Compound, Space group, Theory, Result
CoCuSb2, P-3m1, r2SCAN meta-GGA, electronic density of states at the Fermi level N(EF) 0.65 per eV per atom
EuMgSi2O6, No. 15, r2SCAN meta-GGA, nearest-neighbour bond length d(Si–O) 1.59 angstrom; nearest-neighbour bond length d(Mg–O) 2.07 angstrom; nearest-neighbour bond length d(Eu–O) 2.50 angstrom
Sr2Ga7Sn, No. 115, r2SCAN meta-GGA, ρλ figure of merit along the worst transport axis 68.6 ×10⁻¹⁶ Ω m²
Ag2MnAsSe4, No. 82, r2SCAN+rVV10, average Bader volume of Ag 23.4 Å^3; average Bader volume of Mn 15.0 Å^3; average Bader volume of As 20.7 Å^3; average Bader volume of Se 30.6 Å^3
C12H10N6, No. 2, HSE06 hybrid DFT, calculated band gap 2.82 eV
MnIrGe, No. 62, r2SCAN meta-GGA, μ_Mn 3.97 μB; μ_Ir 0.15 μB; μ_Ge -0.05 μB
Heusler ScCo2Sn, -, r2SCAN meta-GGA, wavelength at the reflectance minimum 720 nm; reflectance at the dip 42 %
K3NpCl7, No. 8, r2SCAN+rVV10, hull distance 34 meV/atom; energy of cohesion 3.80 eV atom⁻¹; ρ 2.91 g/cm³; energy of formation including the spin-orbit interaction -2.267 eV atom⁻¹
RaPb2P2, No. 166, r2SCAN+rVV10, bulk modulus B 37 GPa
Zr4Ru3Pd, No. 47, r2SCAN meta-GGA, reflectivity (450 nm) 45 %; reflectivity (550 nm) 47 %; reflectivity (633 nm) 52 %; reflectivity (650 nm) 52 %
CuV2Se4, Fd-3m, r2SCAN meta-GGA, "abs. cross section per particle volume (small sphere in water, 400–700 nm) 12 μm²/μm³; abs. cross section per particle volume (small sphere in water, 700–1350 nm) 12 μm²/μm³"
Ba6PdN2, C2/m, r2SCAN+rVV10, formation enthalpy -0.46 eV atom⁻¹